First-principles data

A neutral vacant Ga site in PdCuGaO₄ (Imma, No. 74) (28-atom cell, chemical potentials of the pure elements) was studied in r²SCAN, where its E_f equals 5.91 eV.